Calculated properties

Formula; Symmetry; Case; experiment; Theory; Remark; Result
LaScO3; P21/m; neutral Sc-on-La antisite, 30-atom cell, from the pure elements; -; PBEsol; -; ΔE_f 1.02 eV
Ru₅Rh(100) surface; C2/m; 14.1 Å thick film; -; LDA; -; electronic DOS in a window of about ±0.2 eV centered on the Fermi energy 1.059 states/eV per atom
Hg₃Te₂S; C2; -; -; r2SCAN; doubtful: it includes the strain energy of another functional's geometry; ΔH_mix relative to HgTe (P3221) and HgS (P3221) 26.09 meV per atom
Hf2S3; C2/m; (010) surface, 21.2 Å film; -; HSE06; doubtful: it includes the strain energy of another functional's geometry; surface formation energy 0.68 J/m2
Zr₄Ni₄LiAg; P4/m; -; -; r2SCAN; -; volume per atom 16.6 Å³/atom
D019 Fe3Ge; P63/mmc; (10-11) surface, 6.0 Å film; -; PBEsol; -; E_vac − E_F 4.34 eV
Sr3Pt4Al4; I-42m; neutral Pt-on-Al antisite, 33-atom cell; -; PBEsol; -; electronic DOS in a window of about ±0.4 eV centered on the Fermi energy 0.430 states/eV per atom
Mg₂GeO₄; R3̄; neutral vacancy on the Mg sublattice (site 1 of 2), periodic cell with 42 atoms; Mg2GeO4 (spinel, Fd-3m): optical gap 5.1 eV (film, spectroscopic ellipsometry); r2SCAN; -; "theoretical widest DOS gap near the Fermi level E_F 3.277 eV; theoretical energy of the lowest unoccupied state relative to the highest occupied state 0.050 eV"